Calculated properties

formula, symmetry, case, method, remark, formation energy [eV per atom]
ordered Na0.75Li0.25NbO3, #5, -, r2SCAN, -, -2.7
ordered Sn0.5Ge0.5Se, #26, "freestanding sheet, layer count 1", MACE-MPA-0 (machine-learned potential), doubtful: it includes the strain energy of another functional's geometry, -0.3
Mg3CuAg4, #21, -, PBEsol, -, -0.1
Au2SO4, #70, "freestanding sheet, layer count 1", PBE+D3(BJ), -, -0.5